HSE03 run on Ir2CoScB2 (Cccm), +2% biaxial strain in the (010) plane finished: computed band gap = 0.00 eV
HISS run on CH2N4 (P1), at 4 GPa finished: computed band gap = 6.48 eV
DFT-HSE06 run on SnCdPb2Se4 (R3m) finished: computed band gap = 0.66 eV
HSEsol run on TiZrHf2N4 (P3m1) finished: computed band gap = 0.00 eV